DFT results

With r2SCAN+rVV10 on r2SCAN geometries, we obtain for cleavage along a (0001) plane doped with Zn at Ru sites in hexagonal elemental ruthenium [P6_3/mmc, #194] (1 Zn per 4 primitive in-plane unit cells (planar density 3.95 × 10¹⁴ cm⁻²), electrically neutral cell, fracture plane between layers initially 2.13 Å apart) (remark: not checked against measurements; r2SCAN probably overstates the clean faces' magnetism) a change in the rigid work of separation per Zn atom (from the pure crystal's) of -1.37 eV, a peak traction (in rigid separation, estimated at r2SCAN's peak opening) of 36.6 GPa and a relative change in the peak traction (from the pure crystal's, estimated at r2SCAN's peak opening) of -12.9 %.